Computed values

amorphous InGaZnO₄, In atom (bonded to 6 O; 3.59 Å from the defect) at interstitial H (charge -1; as H on metal; nearest metals Zn at 1.7 Å, In at 1.9 Å, Zn at 2.4 Å, In at 3.1 Å and Ga at 3.5 Å) by HSE06 on r²SCAN geometries (remark: such values missed their lab check, which had only other elements; a learned potential made the glass; usually not the lowest form at this charge) => ¹¹⁵In C_Q -151 MHz